Computed values

formula & symmetry & case & method & maximum n-type thermoelectric figure of merit at 900 K (κ$_L$ scaled from 300 K) \\
\hline
monoclinic Bi$_3$YS$_6$ & P2$_1$/m & - & derived from AMSET without the carriers' screening of phonons (r²SCAN's bands fitted to HSE06's, with spin-orbit coupling), and from the phonons' Boltzmann equation (r²SCAN+rVV10) & 0.263 \\
orthorhombic strontium metaborate (SrB$_2$O$_4$) & Pbcn & - & derived from AMSET without the carriers' screening of phonons (r²SCAN's bands fitted to HSE06's, with spin-orbit coupling), and from the phonons' Boltzmann equation (r²SCAN) & 0.106 \\
LiZn2F5 & C2/c & temperature: 900, bands: hse06, carriers: electrons, doping: 19 & derived from AMSET without the carriers' screening of phonons (r²SCAN's bands fitted to HSE06's, with spin-orbit coupling), and from the phonons' Boltzmann equation (r²SCAN) & 0.129 \\
monoclinic Mg$_3$Se$_2$S & Cc & - & derived from AMSET without the carriers' screening of phonons (r²SCAN's bands fitted to HSE06's, with spin-orbit coupling), and from the phonons' Boltzmann equation (r²SCAN) & 0.091 \\
trigonal ordered Mg$_{0.125}$Cd$_{0.875}$O & P3m1 & - & derived from AMSET without the carriers' screening of phonons (r²SCAN's bands fitted to HSE06's, with spin-orbit coupling), and from the phonons' Boltzmann equation (r²SCAN) & 0.203 \\
orthorhombic bismuth indate (BiInO$_3$) & Pna2$_1$ & - & derived from AMSET without the carriers' screening of phonons (r²SCAN's bands fitted to HSE06's, with spin-orbit coupling), and from the phonons' Boltzmann equation (r²SCAN) & 0.154 \\
rhombohedral ordered ZnSe$_{0.75}$S$_{0.25}$ & R3m & - & derived from AMSET without the carriers' screening of phonons (r²SCAN's bands fitted to HSE06's, with spin-orbit coupling), and from the phonons' Boltzmann equation (r²SCAN+rVV10) & 0.098 \\